monoclinic Sn2Mg2AsP3 (C2); r2SCAN+rVV10; total magnetic moment per atom: 0.00 μB/atom
cubic VMg7O8 (Fm-3m); r²SCAN; total magnetic moment per atom: 0.00 μB/atom
cubic BiCo6Sc12 (Im-3); r²SCAN (remark: the magnetic order is undecided); total magnetic moment per atom: 0.00 μB/atom
rhombohedral W7La6O30 (R-3); r2SCAN+U; total magnetic moment per atom: 0.00 μB/atom
tetragonal AuNb2Si2Sb2 (P-4m2); r²SCAN; total magnetic moment per atom: 0.00 μB/atom
CsGaAl2As2Te2 (R3m); HSE06+D3; total magnetic moment per atom: 0.00 μB/atom
tetragonal InPt2CaBa4 (I4/mcm); r²SCAN; total magnetic moment per atom: 0.00 μB/atom
orthorhombic BaRb2OTe (P212121); HSE06+D3; total magnetic moment per atom: 0.00 μB/atom
orthorhombic Re2Nb3HfB4 (Amm2); r²SCAN; total magnetic moment per atom: 0.00 μB/atom
Ba24Th7TiS56 (Amm2); r2SCAN+rVV10; total magnetic moment per atom: 0.00 μB/atom
KBiS2 (C2/c); GGA-PBEsol; total magnetic moment per atom: 0.00 μB/atom
monoclinic Rh3Re2W (P2/c); r²SCAN; total magnetic moment per atom: 0.00 μB/atom
tetragonal ZrCr4N5 (I4/m); GGA-PBEsol; total magnetic moment per atom: 0.00 μB/atom
Lu2Al47B98 (P6/m); r²SCAN; total magnetic moment per atom: 0.00 μB/atom
orthorhombic RhRu7Ge12 (P21212); r²SCAN; total magnetic moment per atom: 0.00 μB/atom
orthorhombic PdBa3Ge2 (Cmcm); r²SCAN; total magnetic moment per atom: 0.00 μB/atom